Computed values

## Cu₃Ge₃Nd₂Zn₃ (space group P-62m, no. 189)
r²SCAN results
density: 7.55 g cm⁻³
ΔE vs. competing phases: 88 meV/atom
density of states at the Fermi energy: 0.34 per eV per atom

## Gd₂O₅Zr (space group Cmcm, no. 63)
r²SCAN results
formation energy from the elements: -3.70 eV/atom

## Br₂OTa (space group Pmmn, no. 59)
vdW-DF-cx results
formation energy from the elements: -1.63 eV/atom

## LuSb₂Sc (space group R-3m, no. 166), spin-orbit: if heavy
Ziman's formula (on r²SCAN's electron-phonon coupling, with PBEsol's spin-orbit correction) results
r2SCAN phonon-limited temperature coefficient of resistivity α at 300 K with any correction for spin-orbit coupling: 0.363 % per K

## Na9Cr5O10 (space group P-3m1), wavelength: 633, thickness: 10
r²SCAN results
lowest plasma energy ħω_p over all polarisations: 0.00 eV
ratio of the two largest principal plasma energies (smaller/larger): 0.99
spectral width of the transparent region above the lowest plasmon frequency: 1.08 eV
optical reflectivity at a wavelength of 633 nm: 39 %
plasmonic figure of merit −ε′/ε″ at 633 nm: 0.00
CIELAB lightness: 44

## BeGeN₂ (space group P-4m2, no. 115)
r²SCAN results
formation energy from the elements: -0.76 eV/atom

## 2H-LiNbSe₂ (space group P6₃/mmc, no. 194)
r²SCAN+rVV10 results
density: 5.96 g cm⁻³
ΔE vs. competing phases: -33 meV/atom
atomization energy per atom: 4.70 eV/atom

## C₃MoZr₂ (space group P-3m1, no. 164)
r²SCAN results
density: 7.24 g cm⁻³
ΔE vs. competing phases: 74 meV/atom
atomization energy per atom: 7.29 eV/atom
density of states at the Fermi energy: 0.24 per eV per atom

## (110)-oriented As₃Ge₄Ru₃ surface (space group Im-3m, no. 229)
r²SCAN results
surface energy σ: 1.31 J m⁻²

## (101)-oriented Cs₄S₃Te₃ surface (space group P2₁, no. 4)
r²SCAN+rVV10 results
surface energy σ: 0.27 J m⁻²

## Ca₂CoO₆Te (space group P2₁/c, no. 14)
r²SCAN+U results
remark: without scattering by spins
lattice thermal conductivity along the a axis at 300 K from the Boltzmann transport equation with r2SCAN+U: 4.95 W/m-K
κ_lat,b (300 K, BTE, r²SCAN+U): 4.81 W/m-K
c-axis lattice thermal conductivity at 300 K from the Boltzmann transport equation with r2SCAN+U: 5.13 W/m-K
phonon thermal conductivity κph in the direction where it is highest, from the Boltzmann equation with r2SCAN+U at 300 K: 5.64 W/m-K
directionally averaged isotopically pure lattice thermal conductivity κ_lat at 300 K from the Boltzmann transport equation with r²SCAN+U: 5.13 W/m-K

## PdPtS2 (space group Pmmm), temperature: 300
Boltzmann equation in r²SCAN results
mean phonon thermal conductivity at 300 K calculated with the r2SCAN functional: 52.8 W/m-K
smallest principal value of the lattice thermal conductivity tensor at 300 K from the Boltzmann transport equation with r²SCAN: 43.58 W/m-K
lattice thermal conductivity anisotropy ratio κ_max/κ_min at 300 K (BTE, r2SCAN): 1.64
average relative linewidth ⟨Γ/ω⟩ at 300 K from the r2SCAN phonon Boltzmann equation: 0.30 %
relative coherence contribution to the lattice thermal conductivity at 300 K (BTE, r2SCAN): 0.00 %

## HfMo₃O₁₅Pb₄ (space group P2₁, no. 4), temperature: 300
Boltzmann equation in r²SCAN+U results
mean phonon Γ/ω (r2SCAN+U, 300 K): 12.1 %

## HfO₆Se₂ (space group P-3, no. 147)
r²SCAN+rVV10 results
maximum zone-center phonon frequency without the nonanalytic correction: 943 cm⁻¹
wavenumber of the most intense Raman band in the 120–400 cm⁻¹ region: 292 cm⁻¹
differential Raman cross-section per unit volume of the most intense peak between 120 and 400 cm⁻¹: 232.2 10⁻⁹ per cm and steradian
integrated intensity of the strongest Raman peak between 120 and 400 cm⁻¹ relative to the whole spectrum: 16 %
Raman efficiency summed over all non-longitudinal modes between 120 and 400 cm⁻¹: 443.5 10⁻⁹ per cm and steradian

## D022 Pt₃Ta (space group I4/mmm, no. 139)
r²SCAN results
density: 20.41 g cm⁻³
ΔE vs. competing phases: 12 meV/atom
atomization energy per atom: 7.01 eV/atom
density of states at the Fermi energy: 0.35 per eV per atom

## Cu₂In₃Sn (space group P4/nmm, no. 129)
r²SCAN results
average volume per atom: 21.0 Å³/atom